DFT results

formula; space group; system; method; remark; result
chalcopyrite CuBSe2; I-42d, no. 122; substitutional ruthenium on the copper site, 1 in every 8 substituted; DFT-r2SCAN; -; theoretical ε(lowest unoccupied) − ε(highest occupied) 0.000 eV
SnGe5SeTe5; P1; Ga substituting for Ge (site 4 of 5), 1 in 10; DFT-r2SCAN; -; theoretical ε(lowest unoccupied) − ε(highest occupied) 0.000 eV
rhombohedral CsCrTe2; R3m, no. 160; neutral chromium-on-tellurium antisite defect (site 1 of 2), cell size N_atoms = 28; DFT-HSE06; -; "theoretical ε(lowest unoccupied) − ε(highest occupied) 0.447 eV; total magnetic moment per cell 29 μB; maximum atom-resolved spin moment 4.251 μB"
trigonal Sn2Pt2S3Se5; P3m1, no. 156; neutral missing tin atom (site 2 of 2), cell size N_atoms = 48; vdW-DF-cx; -; theoretical ε(lowest unoccupied) − ε(highest occupied) 0.000 eV
wurtz-stannite Cu2CdSiSe4; -; substitutional carbon on the selenium site (site 2 of 3), 1 in every 16 substituted; r²SCAN+D3(BJ); -; theoretical ε(lowest unoccupied) − ε(highest occupied) 0.000 eV
trirutile-type MgBi2O6; -; substitutional tungsten on the bismuth site, 1 in every 8 substituted; optB88-vdW; -; theoretical ε(lowest unoccupied) − ε(highest occupied) 0.000 eV
orthorhombic Ge2Si; C2221, no. 20; neutral missing germanium atom (site 1 of 3), cell size N_atoms = 24; GFN1-xTB (tight binding); -; theoretical ε(lowest unoccupied) − ε(highest occupied) 0.000 eV
alpha-silver gallium oxide; R-3m, no. 166; substitutional antimony on the gallium site, 1 in every 7 substituted; SG4; -; theoretical ε(lowest unoccupied) − ε(highest occupied) 0.000 eV
monoclinic Pt3S4Te2; C2/m, no. 12; substitutional antimony on the tellurium site, 1 in every 6 substituted; SCAN+rVV10; -; theoretical ε(lowest unoccupied) − ε(highest occupied) 0.000 eV
columbite-type tin dioxide; -; substitutional iridium on the tin site, 1 in every 8 substituted; DD-RSH-CAM; -; "theoretical ε(lowest unoccupied) − ε(highest occupied) 3.402 eV; total magnetic moment per cell 1 μB; maximum atom-resolved spin moment 0.656 μB"
trigonal Ba3Mn2WO9; P-3m1, no. 164; neutral missing oxygen atom (next to 1 Mn and 1 W), cell size N_atoms = 30; BEEF-vdW; doubtful: the moment doesn't fit the electron count, so bands are partly filled on this k-mesh; theoretical ε(lowest unoccupied) − ε(highest occupied) 0.000 eV
orthorhombic Ga4N2PAs; Pmm2, no. 25; substitutional oxygen on the nitrogen site, O doping level: 12.5%; BEEF-vdW; -; theoretical ε(lowest unoccupied) − ε(highest occupied) 0.000 eV